OH-terminated α-cristobalite SiO$_{2}$(101) with 4.9 single Si-OH groups per nm², band of the antisymmetric C-H stretch of CH3 bonded to O (2 modes per cell) at the reacting site after the step O-H* + SiMe3(OMe) → O-SiMe2(OMe)* + CH4, 1.6 nm² cell by rev-vdW-DF2 (remark: not checked against measurements; the product may have lower forms) => infrared intensity I$_{⊥}$ (per cell, field perpendicular to the surface plane) 5.0 km/mol
hydroxylated m-HfO$_{2}$(-111) (2.3 terminal OH and 2.3 μ-OH per nm²), band of the C-C stretch of CH2 bonded to C and Si (mixed with the rock of CH3 bonded to C; wag of CH2 bonded to C and Si; the higher in wavenumber of 2 such; one mode per cell) at the reacting site after the step O-H* + Si(nPr)Cl3 → O-Si(nPr)Cl2* + HCl, 1.3 nm² cell by rev-vdW-DF2 (remark: not checked against measurements; the product may have lower forms) => infrared intensity I$_{⊥}$ (per cell, field perpendicular to the surface plane) 6.2 km/mol
bare (111)-oriented Ir, band of the C-H stretch of CH3 bonded to N (the higher in wavenumber of 2 such; 4 modes per cell) at the reacting site after the step Hf(NMe2)4 → Hf(NMe2)3* + NMe2*, 1.0 nm² cell by GGA-PBEsol (remark: not checked against measurements; the product may have lower forms) => infrared intensity I$_{⊥}$ (per cell, field perpendicular to the surface plane) 37 km/mol
(0001)-oriented β-Si$_{3}$N$_{4}$ with 6.0 NH$_{2}$ and 6.0 NH surface species per nm², band of the bend of NH bonded to Ru and Si (mixed with the bend of CH bonded to two C and Ru; the higher in wavenumber of 2 such; one mode per cell) at the reacting site after the step N-H* + RuCp2 → N-Ru(C5H5)* + CpH, 1.5 nm² cell by r2SCAN+rVV10 (remark: not checked against measurements; the product may have lower forms) => infrared intensity I$_{⊥}$ (per cell, field perpendicular to the surface plane) 40 km/mol